{"compound": "Si(100)-(2×1) fully terminated by H–Si–Si–OH dimers, all oriented the same way along the row", "system": "reaction O-H* + SiH(NMe2)3 → O-SiH(NMe2)2* + HNMe2 (first ligand exchange), 1.18 nm² cell", "method": "RPBE//r²SCAN+rVV10", "remark": "not checked against measurements", "adsorption energy E_ads of the reactant (negative = exothermic) [eV]": 0.62, "reaction energy from separated reactants to separated products [eV]": -0.62, "net energy change from isolated reactants to isolated products at the most favorable site examined [eV]": -0.50, "reaction energy ΔEr before product desorption, referenced to the separated reactants [eV]": -0.51, "energy required to desorb the gaseous product [eV]": -0.11}
{"compound": "hydroxylated (101) face of α-cristobalite (SiO2) bearing 4.9 Q³ silanols per nm²", "system": "etch step (*O)3Si(SH) + HCl(g) → (*O)3SiCl + H2S(g) (HCl replacing SH), 1.63 nm² cell", "method": "RPBE//r²SCAN+rVV10", "remark": "not checked against measurements", "adsorption energy E_ads before reaction (negative = exothermic) [eV]": -0.17, "reaction energy from separated reactants to separated products [eV]": -0.35, "reaction energy before product desorption (relative to isolated reactants) [eV]": -0.49, "E_des of the gaseous product [eV]": 0.14}